Computed values

Calculations on one Xe atom in hydrogenated amorphous silicon, with 10% H (modelled as H12Si108) (at one cell's bottleneck, in a ring of 15 Si atoms, centred 1.26 Å from the nearest atom of the undisturbed glass, closest contact Xe to H 2.64 Å) with r²SCAN on r²SCAN+rVV10 geometries (remark: not checked against measurements; a learned potential made the glass) yield a gas permeation barrier, taken as the maximum insertion energy along the easiest path through the glass with respect to the free gas of 5.03 eV and an activation energy for diffusion, from the most stable site to the top of the easiest path through the glass of 3.16 eV.
Calculations on one NH3 molecule in BSG (Si30B8O72, B:Si = 4:15) (at one cell's bottleneck, in a ring of 7 Si and 7 O atoms, centred 1.85 Å from the nearest atom of the undisturbed glass, closest contact H to O 2.01 Å) with r²SCAN on r²SCAN+rVV10 geometries (remark: not checked against measurements; the glass is a bond-switching model; a lower path may be missing) yield a gas permeation barrier, taken as the maximum insertion energy along the easiest path through the glass with respect to the free gas of 0.78 eV and an activation energy for diffusion, from the most stable site to the top of the easiest path through the glass of 1.61 eV.
Calculations on one triplet O2 molecule in glassy Al2O3 with PBE0-D3(BJ) on r²SCAN+rVV10 geometries (remark: not checked against measurements; a learned potential made the glass; the search can miss sites where the gas takes an electron or reacts; for the intact gas, which may also react with the glass; in some cells the gas reacts beyond the saddle, or the gas is partly an ion, which semilocal DFT favours, or some of the gas's spin passes to the glass, or a lower path may be missing, or what the saddle joins is unconfirmed, or the barrier is only a lower bound for its path, or the top is approximate, as no saddle converged, or the gas only turns or shifts at the saddle) yield an activation energy for permeation, from the gas phase to the top of the easiest path through the glass (median of 5 cells) of 4.94 eV and a median Ea for diffusion (highest transition state on the easiest route through the glass vs. the most stable site, n = 5 cells) of 4.25 eV.
Calculations on one H2 molecule in glassy Sc2O3 (at one cell's bottleneck, in a ring of 3 Sc and 3 O atoms, centred 1.83 Å from the nearest atom of the undisturbed glass, closest contact H to O 1.87 Å) with r²SCAN on r²SCAN+rVV10 geometries (remark: not checked against measurements; a learned potential made the glass; bonds of the glass change; for the intact gas, which may also react with the glass) yield a gas permeation barrier, taken as the maximum insertion energy along the easiest path through the glass with respect to the free gas of 2.15 eV and an activation energy for diffusion, from the most stable site to the top of the easiest path through the glass of 1.35 eV.
With PBE0-D3(BJ) on r²SCAN+rVV10 geometries, we obtain for one Kr atom in glassy Zr2Al2O7 (at one cell's bottleneck, in a ring of 2 Al, 3 Zr and 5 O atoms, centred 1.44 Å from the nearest atom of the undisturbed glass, closest contact Kr to O 2.47 Å) (remark: not checked against measurements; a learned potential made the glass; bonds of the glass change; a lower path may be missing) a gas permeation barrier, taken as the maximum insertion energy along the easiest path through the glass with respect to the free gas of 6.98 eV and an activation energy for diffusion, from the most stable site to the top of the easiest path through the glass of 4.59 eV.